We ran HSE06 on r²SCAN+rVV10 geometries on a free-standing slab model of the anatase (I41/amd) TiO₂ (112) surface containing 3 cation layers (clean surface) (remark: not checked against measurements; the k-mesh can miss a band edge) and found that its ionisation energy (mean of both faces) is 9.02 eV, its Eea averaged over the two sides is 4.76 eV and its calculated band gap Eg (counting any surface states) is 4.26 eV.

We ran r²SCAN on N on O's site in monoclinic HfO2 (P21/c) (on the 4e site with 3 Hf + 1 O neighbours at a mean 2.19 Å) (remark: the spin is unsure) and found that its number of unpaired electrons per defect of charge +5 is 0.0, its number of unpaired electrons per defect of charge +4 is 1, its number of unpaired electrons per defect of charge +2 is 1, its number of unpaired electrons per defect of charge 0 is 1, its number of unpaired electrons per defect of charge -1 is 0.0 and its m_loc(N), q = +4, PAW-sphere projection is 0.39 μ_B.

We ran ωB97M-V/SMD//B3LYP-D4 with no outer waters on the aqueous [Co(C₂H₆O₂)(H₂O)₄]²⁺ ion (octahedral, quartet, ligand bound by 2 alcohol OH, protonated at coordinated alcohol O ×2; ligand, in any protonation state: ethylene glycol) and found that its lowest Wiberg bond order from Co to the ligand's alcohol OH is 0.15, its highest Wiberg bond order from Co to the ligand's alcohol OH is 0.16, its Co–Ow Wiberg bond index (min) is 0.16 and its maximum cobalt–water bond order (Wiberg) is 0.17.

When an O atom (bonded to 2 In and 1 Ga at 1.82 to 2.15 Å) (the higher in coupling of 2 such) in a-InGaO (In:Ga = 1:2) (no defects, quench #2) is calculated with HSE06 on r²SCAN geometries (remark: such values missed their lab check; a learned potential made the glass), the ¹⁷O quadrupole coupling constant (C_Q) is 4.96 MHz.

We ran GGA-PBEsol on vanadium replacing indium in IGZO (R3m, rhombohedral) (ordered approximant, net defect charge +2 e) (remark: its small supercell probably lowers the symmetry) and found that its separation between vanadium and its 6th closest neighboring oxygen atom is 2.15 Å and its k_stretch(V–O) for the 6th nearest O is -1.8 eV/Å².

When the reaction Ru(EtCp)2 → C14H17Ru* + H* (by C-H scission; Ru(EtCp)2 = bis(ethylcyclopentadienyl)ruthenium) at a full inhibitor layer of 1,3-dimethylimidazol-2-ylidene (bound by IMe → C5H7N2* + ½ H2; 3.4 per nm²) on clean (111) surface of copper (1.48 nm² surface unit cell) is calculated with optB88-vdW//r²SCAN+rVV10 (remark: not checked against measurements; the inhibitors move aside, over an unknown barrier), the energy of the adsorbed products relative to the separated reactants is 1.46 eV.

We ran B3LYP-D4/C-PCM on the first transition structure for scission of the Hf-O bond of Hf(OH)₃-OHf(OH)₃, a molecular model of HfO₂, by the Cl⁻ ion in water (3 further explicit waters, etchant at 1 mol/L, a path on which the metal first binds the new group; at this point: Hf-Cl forms) and found that its distance between the central Hf and the leaving O is 2.200 Å, its imaginary-mode frequency νi (magnitude) is 50 1/cm, its incipient Hf–Cl bond length is 3.340 Å and its bond angle between the attacking and departing groups is 65 °.

When a surface Si atom (bonded to 3 Si, and to Cl of the adsorbate; 1.2 Å below the adsorbate-free surface's top heavy atom) beside reacted HfCl4 (split into Cl3Hf (on Si) and Cl (on Si)) on bare Si(111), with adatoms and rest atoms (2×2) (surface coverage 0.65 nm⁻²) is calculated with r²SCAN on r²SCAN+rVV10 geometries (remark: the real surface's full reconstruction is left out; other products may be lower), the ground-state partial charge on Si from Bader analysis is 0.56 e and the QTAIM charge of Si in the presence of the core hole, including the hole's charge is -0.64 e.

We ran r²SCAN on 1L-GeSe in the SnS-type phase (at -2% biaxial strain, in a form with the polar displacement turned along the zigzag axis, on the polar form's lattice) (remark: not checked against measurements; the gap closes away from the polar form, so it's sensitive to the k-mesh) and found that its energy referenced to the polar state is 622.89 meV per 4-atom cell.

We ran rev-vdW-DF2 on the reaction RuCl2(CO)3(g) + CH3OH(g) → Ru(s) + HCHO(g) + 3 CO(g) + 2 HCl(g) (remark: this method missed its lab check, putting depositions too far uphill) and found that its reaction energy (electronic) is 3.39 eV, its thermodynamic driving force as ΔG of reaction at 200 °C, each gas at 1 bar is 0.37 eV, its thermodynamic driving force as ΔG of reaction at 300 °C, each gas at 1 bar is -0.16 eV and its thermodynamic driving force as ΔG of reaction at 400 °C, each gas at 1 bar is -0.69 eV.

We ran HSE06 + transition-state theory with r²SCAN prefactors on H interstitial in amorphous In-Zn-O (In:Zn = 2:1) (168-atom supercell, sample 6) (remark: a learned potential made the glass; the activation energy is too high, to judge by measurements) and found that its activation energy Ea for diffusion of the defect with charge +1 between 100 and 400 °C is 0.97 eV and its log₁₀(D₀ / cm² s⁻¹) for charge state +1, 100–400 °C is -2.0.

We ran transition-state theory on ωB97M-V//PBE0-D3(BJ) on the gas-phase reaction GaH2(SMe) → GaH + MeSH (remark: not checked against measurements) and found that its decadic logarithm of k∞ in s⁻¹ at a temperature of 200 °C is -12.1, its decadic logarithm of k∞ in s⁻¹ at a temperature of 300 °C is -7.6 and its decadic logarithm of k∞ in s⁻¹ at a temperature of 400 °C is -4.5.

We ran r²SCAN with half a core hole on an O atom (neighbours Ga at 1.92 Å (which has 5 O), Zn at 2.00 Å (4 O), In at 2.04 Å (5 O)) in amorphous 2:1:2 indium-gallium-zinc oxide (non-defective cell, melt-quench realization 2, spectrum broadened by 1 eV, photon energies calibrated using the experimental ZnO peak) (remark: not checked against measurements; a learned potential made the glass) and found that its O K-edge XAS peak cross-section (1st of 4 peaks) is 1.34 Mb, its O K-edge XAS intensity at the top of peak 2 of 4 (as a cross section) is 0.59 Mb, its photoabsorption cross-section σ at the 3rd of 4 O K-edge peaks is 0.57 Mb and its peak absorption cross section σ_peak at the oxygen K edge (4th peak out of 4) is 0.60 Mb.

When an In atom (bonded to 6 O; 3.96 Å from the defect) at an O vacancy holding one H (charge +1; as H on metal; the missing O was bonded to 2 In and 2 Ga; nearest metals Ga at 1.8 Å, Ga at 2.0 Å, In at 2.3 Å, In at 2.4 Å and Ga at 3.4 Å) in amorphous 4:1:1 indium-gallium-zinc oxide is calculated with LAK on r²SCAN geometries (remark: such values missed their lab check, which had only other elements; a learned potential made the glass), the C_Q (e²qQ/h) of ¹¹⁵In is 206 MHz.

We ran r²SCAN+rVV10//rev-vdW-DF2 on HCl on Si-terminated tetragonal MoSi₂(112) with 3.2 preadsorbed Cl atoms per nm² (1.24 nm² surface supercell) (remark: the same calculation in rev-vdW-DF2 missed its lab check on clean surfaces) and found that its adsorption energy ΔE_ads (exothermic negative) is -0.36 eV and its change in adsorbate binding energy from the clean surface (positive = weakened, negative = strengthened) is -0.07 eV.

We ran vdW-DF2 on HfBr₄ on p(2×1)-O/W(110), 0.5 ML O in threefold hollows (non-dissociative adsorption, θ = 0.88 nm⁻²) (remark: not checked against measurements; partly dissociated, with a bond stretched by over 18%) and found that its adsorbate binding energy Eb (more negative = stronger binding) is -1.24 eV.